We ran RPA@PBEsol//r2SCAN+rVV10 on CO on the (0001) face of low-quartz SiO2 bearing 9.7 geminal silanol groups per nm² (intact molecule, surface coverage 0.70 nm^-2) (remark: the same calculation in CCSD(T)-corrected RPA+rSE missed its lab check) and found that its E_slab+ads − E_slab − E_ads,free is -0.09 eV.